DFT results

* scheelite-type SrMoO4 (I41/a), H at the O position (H_O), 2.5% H: PBEsol+DMFT largest lasting moment of a d shell in the paramagnet 0.883 μB, largest instantaneous moment of a d shell 1.695 μB
* Ti2MoWCo6Pt6 (I-42m): PBEsol+DMFT largest lasting moment of a d shell in the paramagnet 1.019 μB, largest instantaneous moment of a d shell 1.790 μB, mass enhancement of the quasiparticles 1.961
* CaZrMn4Si4 (P4/mmm): PBEsol+DMFT largest lasting moment of a d shell in the paramagnet 1.884 μB, largest instantaneous moment of a d shell 2.555 μB
* LaPdGe2Si, (100) surface slab, about 11 Å thick (on the ordered crystal's own axes): PBEsol+DMFT largest lasting moment of a d shell in the paramagnet 0.012 μB, largest instantaneous moment of a d shell 0.782 μB, mass enhancement of the quasiparticles 1.004
* Fe3Al (Fm-3m): PBEsol+DMFT largest lasting moment of a d shell in the paramagnet 2.211 μB, largest instantaneous moment of a d shell 2.538 μB
* 2H-NbS2: PBEsol+DMFT largest lasting moment of a d shell in the paramagnet 0.253 μB, largest instantaneous moment of a d shell 1.691 μB
* W4CoCuAl10 (P4/mmm), Re substituting for W (next to 8 Al and 4 Cu), 12.5% Re: PBEsol+DMFT largest lasting moment of a d shell in the paramagnet 1.003 μB, largest instantaneous moment of a d shell 1.615 μB
* NbMo3Se4Te4 (P3m1), Fe substituting for Mo (next to 6 Te), 8.33% Fe: PBEsol+DMFT largest lasting moment of a d shell in the paramagnet 1.134 μB, largest instantaneous moment of a d shell 2.059 μB
* Zr6CrN7 (R-3m), neutral Zr-site vacancy (V_Zr) (site 2 of 3), 42-atom cell: PBEsol+DMFT largest lasting moment of a d shell in the paramagnet 2.433 μB, largest instantaneous moment of a d shell 2.771 μB
* Fe2Ni7 (0001) surface (P-31m), 12.0 Å film: PBEsol+DMFT largest lasting moment of a d shell in the paramagnet 2.306 μB, largest instantaneous moment of a d shell 2.616 μB
* MnRuBiP3 (Pm): PBEsol+DMFT largest lasting moment of a d shell in the paramagnet 0.745 μB, largest instantaneous moment of a d shell 1.978 μB, mass enhancement of the quasiparticles 1.523
* TiHf2NbO8 (Pmm2): PBEsol+DMFT largest lasting moment of a d shell in the paramagnet 0.136 μB, largest instantaneous moment of a d shell 1.429 μB
* AlSb (F-43m), Ru substituting for Al, 1 in 16: PBEsol+DMFT largest lasting moment of a d shell in the paramagnet 0.512 μB, largest instantaneous moment of a d shell 1.477 μB
* Li2MnZrSe4 (P2/m), neutral Mn on the Li site (Mn_Li) (site 1 of 2), 32-atom cell: PBEsol+DMFT (remark: not the ground state) largest lasting moment of a d shell in the paramagnet 4.508 μB, largest instantaneous moment of a d shell 4.551 μB
* SrRh2O6 (P-31m), Ru at the Rh position (Ru_Rh), 1 in 6: PBEsol+DMFT largest lasting moment of a d shell in the paramagnet 0.552 μB, largest instantaneous moment of a d shell 1.799 μB
* NbRuCu (I4mm), (110) surface, 9.1 Å film: PBEsol+DMFT largest lasting moment of a d shell in the paramagnet 0.189 μB, largest instantaneous moment of a d shell 1.767 μB, mass enhancement of the quasiparticles 1.134